r2SCAN run on cubic YZrRuIr (F-43m, #216), Ir-193 Mossbauer data finished: Ir Mössbauer shift δ (w.r.t. Ir metal) = 1.42 mm/s, quadrupole splitting (QS) at the Ir site = 0.00 mm/s